First-principles data

r2SCAN+U+rVV10 predicts that tetragonal cesium manganese chloride (Cs₃MnCl₆) [I4/mmm] has an energy of formation of -1.87 eV/atom.
r²SCAN predicts that cubic NbMo₃ intermetallic [Fm-3m] has an energy of formation of -0.09 eV/atom.
r2SCAN+rVV10 predicts that TlAuI6 [P-1] has an energy of formation of -0.21 eV/atom.
r²SCAN predicts that rhombohedral Ag₂I₆O₁₈Ti [R-3] has an energy of formation of -0.61 eV/atom.
r²SCAN gives triclinic O₁₂Rb₂Si₄U [P-1] an energy of formation of -3.00 eV/atom.
r²SCAN gives hexagonal SrLaPd₄In₂ intermetallic [P-6m2] an energy of formation of -0.77 eV/atom.
r2SCAN+U gives orthorhombic CNiO₃ [Pna2₁] an energy of formation of -1.38 eV/atom. Experiment gives CNiO3 (R-3c) a formation enthalpy of -680 kJ/mol (298 K).
r2SCAN+rVV10 gives monoclinic La₄SiSnTe₂ [P2/m] an energy of formation of -1.38 eV/atom.
r²SCAN predicts that orthorhombic sodium mercury fluoride (NaHg₂F₅) [Cmcm] has an energy of formation of -1.90 eV/atom.
r²SCAN gives orthorhombic calcium gold germanide (Ca₃Au₂Ge₃) [Cmcm] an energy of formation of -0.75 eV/atom.
r²SCAN gives ZrInGa2 [P4/mmm] an energy of formation of -0.38 eV/atom.
r²SCAN predicts that monoclinic Rh₄Ir₅Pt intermetallic [C2/m] has an energy of formation of -0.02 eV/atom.
r²SCAN predicts that tetragonal SrMg₂ZnIn intermetallic [I4mm] has an energy of formation of -0.27 eV/atom.
r2SCAN+U predicts that triclinic nickel indium fluoride (NiInF₆) [P-1] has an energy of formation of -2.31 eV/atom.
r²SCAN predicts that orthorhombic Y₃Ru₂Zn₃ intermetallic [Cmcm] has an energy of formation of -0.35 eV/atom.
r²SCAN predicts that orthorhombic AgAu₂In₂MgY₃ [Amm2] has an energy of formation of -0.72 eV/atom.
r²SCAN gives cubic niobium bismuth antimonide (Nb₆BiSb) [Pm-3] an energy of formation of -0.20 eV/atom.
r2SCAN+rVV10 gives monoclinic N₉OP [P2₁/c] an energy of formation of 0.23 eV/atom.
r²SCAN predicts that orthorhombic manganese nickel germanide (Mn₂NiGe₂) [Pmc2₁] has an energy of formation of -0.12 eV/atom.
r²SCAN predicts that hexagonal magnesium copper phosphide (MgCuP) [P6₃mc] has an energy of formation of -0.46 eV/atom.
r²SCAN predicts that hexagonal AsPd₆Sb₂ [P-62m] has an energy of formation of -0.39 eV/atom.
r²SCAN gives orthorhombic GeHf₃N [Cmcm] an energy of formation of -1.22 eV/atom.
r²SCAN gives Sc2Rh3Si [R-3m] an energy of formation of -1.02 eV/atom.
r2SCAN+rVV10 predicts that monoclinic cesium potassium osmium bromide (CsKOsBr₆) [C2] has an energy of formation of -0.97 eV/atom.
r²SCAN gives tetragonal AsPZr [P4/nmm] an energy of formation of -1.00 eV/atom.
r2SCAN+rVV10 predicts that tetragonal sodium silver bromide (NaAg₅Br₈) [I-4] has an energy of formation of -0.56 eV/atom.
r2SCAN+rVV10 predicts that monoclinic Br₂Cl₄K₂Pu [C2/m] has an energy of formation of -2.10 eV/atom.
r²SCAN gives rhombohedral Ta₃Nb₄Ni₆ intermetallic [R-3m] an energy of formation of -0.24 eV/atom.
r²SCAN predicts that monoclinic zirconium cobalt germanide (Zr₃Co₂Ge₄) [C2/m] has an energy of formation of -0.63 eV/atom.
r2SCAN+U predicts that MgCo3MnO8 [C2] has an energy of formation of -1.54 eV/atom.
r2SCAN+U+rVV10 predicts that orthorhombic thallium vanadium bromide (Tl₂VBr₄) [Pbam] has an energy of formation of -1.04 eV/atom.
r2SCAN+rVV10 gives rhombohedral sodium lithium neptunium iodide (NaLi₂NpI₆) [R3] an energy of formation of -1.38 eV/atom.